First-principles data

Crystal & Space group & System & Theory & Result & measured \\
\hline
Cr$_{7}$C$_{5}$ & Pnma & - & DFT-PBEsol & E$_{form}$ -0.2 eV per atom & - \\
AcWN$_{3}$ & R3c & - & a fit to the RPA's screening (on r²SCAN's bands) & inverse screening length 1.47 Å⁻¹ & - \\
ZrSeS & P-31m & - & r²SCAN+rVV10 & V/N 24 A^3/atom & - \\
KTaO3 & Pm-3m & - & DFT-r2SCAN & G 135 GPa; elastic modulus (E) 334 GPa & shear modulus 124 GPa, Young's modulus 316 GPa \\
TlTe2 & I4/mcm & (114) surface & DFT-r2SCAN & E$_{surf}$ 0.2 J m-2 & - \\
Rh$_{5}$Ge$_{3}$(0001) surface & R$\bar{3}$m & - & RPBE & RPBE adsorption energy of C 2.56 eV & - \\
B2 zirconium cobalt & - & non-spin-polarized & r²SCAN+rVV10 & calculated bandgap 0.0 eV & - \\
Sc$_{4}$Nb$_{20}$S$_{41}$ & R3m & - & r²SCAN+rVV10 & calculated bandgap 0.0 eV & - \\